Relaxed structures from a DFT study of the ligand transfer F* + SiHCl(CH3)2 → Cl* + SiHF(CH3)2, which hands Cl to a top Ga atom (originally bonded to 6 F) on GaF3(01-12) at its sixfold site

They can include metastable forms and reference structures, such as a clean host or a free molecule. Learned potentials proposed many of the starting structures, and made any amorphous part.

A slab (C2ClF144Ga48H7Si), relaxed in r2SCAN+rVV10 with the first 56 atoms held:
203
Lattice="14.2072 0 0 0.9766 14.1736 0 0 0 27.5" pbc="T T F"
F 6.819 0.623 6
F 13.922 0.623 6
F 3.511 4.167 6.001
F 10.614 4.166 6
F 7.306 7.71 6
F 14.411 7.71 6
F 3.999 11.253 6
F 11.103 11.253 6
F 2.131 0.551 7.268
F 9.235 0.551 7.268
F 4.355 1.89 7.332
F 11.459 1.89 7.331
F 5.927 4.095 7.269
F 13.031 4.095 7.268
F 1.047 5.433 7.332
F 8.151 5.433 7.331
F 2.62 7.638 7.269
F 9.723 7.638 7.268
F 4.843 8.977 7.332
F 11.947 8.977 7.331
F 6.415 11.182 7.269
F 13.519 11.181 7.269
F 1.536 12.52 7.332
F 8.639 12.52 7.331
Ga 0.254 0.226 7.605
Ga 7.357 0.226 7.605
Ga 4.05 3.77 7.606
Ga 11.153 3.77 7.605
Ga 0.742 7.313 7.606
Ga 7.846 7.313 7.605
Ga 4.538 10.857 7.605
Ga 11.642 10.857 7.605
Ga 3.792 0.278 8.02
Ga 10.896 0.278 8.02
Ga 0.484 3.821 8.02
Ga 7.588 3.821 8.02
Ga 4.28 7.365 8.02
Ga 11.384 7.365 8.02
Ga 0.973 10.908 8.02
Ga 8.076 10.908 8.02
F 7.137 2.047 8.249
F 14.241 2.047 8.249
F 2.252 3.317 8.225
F 9.355 3.317 8.225
F 3.829 5.591 8.25
F 10.933 5.591 8.249
F 6.048 6.86 8.226
F 13.151 6.86 8.225
F 7.626 9.134 8.249
F 14.729 9.134 8.25
F 2.74 10.403 8.225
F 9.844 10.403 8.225
F 4.318 12.678 8.249
F 11.421 12.678 8.249
F 6.536 13.947 8.225
F 13.639 13.947 8.225
F 11.68 3.447 9.463
F 4.554 3.466 9.487
F 1.262 6.993 9.467
F 8.37 6.991 9.464
F 5.06 10.529 9.462
F 12.163 10.534 9.466
F 1.75 14.076 9.465
F 8.859 14.072 9.462
F 3.416 0.872 9.709
F 10.524 0.879 9.711
F 7.225 4.426 9.709
F 14.329 4.426 9.711
F 3.913 7.951 9.717
F 11.012 7.968 9.71
F 7.702 11.508 9.71
F 14.803 11.51 9.709
F 5.771 0.874 10.855
F 12.873 0.887 10.861
F 1.014 2.244 10.872
F 8.134 2.234 10.863
F 2.472 4.436 10.904
F 9.575 4.431 10.852
F 4.814 5.779 10.917
F 11.917 5.79 10.872
F 6.259 7.969 10.861
F 13.36 7.978 10.86
F 1.5 9.332 10.874
F 8.606 9.328 10.873
F 2.947 11.518 10.857
F 10.053 11.515 10.86
F 5.298 12.864 10.862
F 12.401 12.874 10.876
Ga 0.471 0.469 11.216
Ga 7.576 0.465 11.212
Ga 11.374 4.012 11.215
Ga 8.06 7.55 11.216
Ga 0.958 7.555 11.219
Ga 4.751 11.092 11.213
Ga 11.856 11.098 11.217
Ga 4.275 4.001 11.273
Ga 4.027 0.461 11.475
Ga 11.131 0.475 11.48
Ga 0.723 4.02 11.48
Ga 7.833 4.009 11.474
Ga 4.516 7.555 11.495
Ga 11.619 7.561 11.479
Ga 1.205 11.106 11.477
Ga 8.309 11.1 11.478
F 2.214 0.043 11.826
F 9.323 0.051 11.829
F 3.725 2.277 11.836
F 10.841 2.303 11.841
F 6.039 3.558 11.809
F 13.119 3.598 11.825
F 0.417 5.849 11.84
F 7.541 5.838 11.841
F 2.701 7.143 11.835
F 9.812 7.141 11.827
F 4.216 9.39 11.832
F 11.325 9.39 11.842
F 6.501 10.681 11.828
F 13.603 10.686 11.829
F 0.909 12.933 11.838
F 8.023 12.929 11.84
F 0.1 1.106 12.987
F 7.205 1.101 12.982
F 11.015 4.653 12.986
F 0.581 8.198 12.986
F 7.699 8.194 12.983
F 4.382 11.73 12.983
F 11.486 11.736 12.989
F 3.967 4.578 13.058
F 4.561 0.076 13.223
F 11.667 0.132 13.238
F 1.236 3.67 13.235
F 8.407 3.659 13.217
F 12.155 7.223 13.238
F 5.059 7.264 13.248
F 1.737 10.766 13.235
F 8.851 10.76 13.235
F 4.857 2.373 14.376
F 6.328 4.58 14.369
F 2.96 8.143 14.437
F 6.764 11.657 14.444
F 2.475 1.01 14.463
F 9.58 1.023 14.452
F 11.96 2.439 14.478
F 13.38 4.566 14.486
F 1.539 5.995 14.476
F 8.673 5.987 14.475
F 10.07 8.12 14.457
F 5.342 9.534 14.495
F 12.445 9.531 14.484
F 13.858 11.66 14.454
F 2.023 13.074 14.474
F 9.142 13.068 14.48
Ga 0.669 0.7 14.676
Ga 7.778 0.695 14.669
Ga 11.576 4.239 14.676
Ga 1.163 7.791 14.672
Ga 8.267 7.781 14.67
Ga 4.96 11.334 14.671
Ga 12.057 11.328 14.677
Ga 4.548 4.177 14.801
Ga 4.289 0.677 15.067
Ga 11.38 0.678 15.094
Ga 0.989 4.22 15.089
Ga 8.074 4.225 15.062
Ga 4.749 7.773 15.131
Ga 11.869 7.765 15.096
Ga 1.451 11.313 15.091
Ga 8.56 11.304 15.09
F 2.807 3.754 15.333
F 6.144 0.237 15.38
F 13.232 0.245 15.376
F 0.512 2.366 15.446
F 7.621 2.371 15.429
F 9.932 3.785 15.366
F 4.275 5.94 15.358
F 11.415 5.914 15.436
F 6.626 7.318 15.364
F 13.725 7.339 15.376
F 0.999 9.463 15.438
F 8.103 9.454 15.434
F 3.307 10.895 15.359
F 10.415 10.875 15.377
F 4.813 13.001 15.442
F 11.901 13.001 15.44
F 5.163 3.765 16.595
F 3.943 1.215 16.698
F 11.017 1.239 16.703
F 0.664 4.78 16.712
F 7.767 4.766 16.698
F 11.513 8.32 16.707
F 1.102 11.872 16.703
F 8.205 11.855 16.703
Cl 4.34 8.39 17.145
H 2.669 4.491 18.175
Si 5.085 3.995 18.277
H 5.558 5.383 18.434
H 2.979 2.771 18.463
H 7.246 2.881 18.55
H 5.894 1.723 18.629
C 3.31 3.783 18.703
C 6.236 2.717 18.926
H 3.169 3.946 19.775
H 6.269 2.752 20.017
